First-principles data

According to DFT-r2SCAN, PdRhTiSe4 in Cm, no. 8 has an interband imaginary permittivity ε″ at 0.5 eV of 31, an interband imaginary permittivity ε″ at 0.75 eV of 28, an interband imaginary permittivity ε″ at 1 eV of 25, an interband imaginary permittivity ε″ at 1.25 eV of 25, an interband imaginary permittivity ε″ at 1.5 eV of 25 and an interband imaginary permittivity ε″ at 2 eV of 15. At the r2SCAN+rVV10 level, Li3(NH3)12AsSe4 in I-43m shows a mass density of 1.90 g/cm³. According to DFT-r2SCAN, PdInIrO6 in P-31c, no. 163 has an absolute local spin moment on Ir including SOC of 0.66 μ_B. At the DFT-r2SCAN level, Mg3Cu2 in R-3, no. 148 shows a free-carrier plasma energy without interband screening of 5.86 eV, an unscreened plasma energy (minimum over polarisation directions) of 5.47 eV, a lowest bulk plasmon energy of 11.12 eV, a localized surface plasmon resonance quality factor −ε1/ε2 at 633 nm of 2.8, a solar energy absorption of an opaque layer of 13 % and a visible transmittance T_vis at a film thickness of 10 nm of 29 %. At the r2SCAN+rVV10 level, LiIn5Se8 in P-42m, no. 111 shows a mean atomic volume of 28.0 Å³/atom. At the DFT-r2SCAN level, IrPdZn4 in C2/m shows an interband imaginary permittivity ε″ at 3 eV of 11 and an interband imaginary permittivity ε″ at 5 eV of 8.5. At the DFT-r2SCAN level, Li2PuN2 in P-3m1, no. 164 shows a partial DOS of Pu 6d states at EF per eV and Pu atom of 0.041, a partial DOS of Pu 5f states at EF per eV and Pu atom of 0.61 and a partial DOS of N 2p states at EF per eV and N atom of 0.040. According to DFT-r2SCAN, HfRh in Immm has an abs. cross section per particle volume (small sphere in water, 400–700 nm) of 14 μm²/μm³ and an abs. cross section per particle volume (small sphere in water, 700–1350 nm) of 5.1 μm²/μm³. At the DFT-r2SCAN level, PdAuIn in I4mm, no. 107 shows a dNN(Pd–In) of 2.80 Å and a dNN(Au–In) of 2.88 Å. According to DFT-r2SCAN, YV6Sn4 in R-3m, no. 166 has a ρλ figure of merit along the worst transport axis of 49.3 ×10⁻¹⁶ Ω m². According to r2SCAN+rVV10, C10H14MnN4O8 in P-1 has a μ_Mn of 4.17 μ_B. At the r2SCAN+rVV10 level, Cs3Rb2NpS6 in C2/m shows a formation energy per atom of -1.32 eV/atom. At the DFT-r2SCAN level, Li8IrO6 in R-3 shows a mass density of 4.57 g/cm³. According to r2SCAN+U+rVV10, V3SBr6Cl in Cm, no. 8 has a volume magnetization μ0M of 0.26 T. According to r2SCAN+rVV10, Cs3ScU2Te6 in C2/m, no. 12 has a mean atomic volume of 39.4 Å³/atom. At the DFT-r2SCAN level, Y2Zr4In3N3 in C2/c, no. 15 shows an electric field gradient Vzz at Y of 4.19 ×10²¹ V/m² and an Y quadrupolar asymmetry parameter ηQ of 0.20. According to r2SCAN+rVV10, LiTlHPO3 in C2 has an electron effective mass m* of 2.10 m₀. According to DFT-HSE06, C6H16N6O6 in P21/c has a calculated direct gap Eg^dir of 4.47 eV and a calculated Eg^SOC of 4.22 eV. According to DFT-r2SCAN, V2W2Cr in C2/m has a partial DOS of V 3d states at EF per eV and V atom of 0.67, a partial DOS of W 5d states at EF per eV and W atom of 0.26 and a partial DOS of Cr 3d states at EF per eV and Cr atom of 0.45. According to DFT-r2SCAN, Rb3TeO4F in P-43m has an electron DOS effective mass of 0.73 m₀, an electron effective density of states (Nc) at 300 K of 1.6e+19 cm⁻³, an energy distance from the lowest conduction band to the next of 3.38 eV, an effective mass of a hole (m*h) of 5.8 m₀, a valence band DOS mass of 26 m₀ and a VB effective density of states at 300 K of 3.3e+21 cm⁻³. At the r2SCAN+rVV10 level, K3La2ScSe6 in C2/m, no. 12 shows a magnitude of the Sc quadrupole coupling constant of 0.501 MHz and a highest zero-field quadrupole resonance frequency of the Sc nuclei of 0.107 MHz. According to r2SCAN + spin-orbit coupling, RhSi3P3 in P2_1, no. 4 has a valence-band spin splitting Δv of 8 meV and an energy separation of the spin-split conduction bands of 16 meV. At the DFT-r2SCAN level, Ti5Ta5P6 in Amm2, no. 38 shows an interband imaginary permittivity ε″ at 0.5 eV of 84, an interband imaginary permittivity ε″ at 0.75 eV of 58, an interband imaginary permittivity ε″ at 1 eV of 49, an interband imaginary permittivity ε″ at 1.25 eV of 40, an interband imaginary permittivity ε″ at 1.5 eV of 31 and an interband imaginary permittivity ε″ at 2 eV of 26. At the r2SCAN+U level, NaV2Cl6 in C2/m shows an abs. cross section per particle volume (small sphere in water, 400–700 nm) of 1.3 μm²/μm³ and an abs. cross section per particle volume (small sphere in water, 700–1350 nm) of 0.29 μm²/μm³.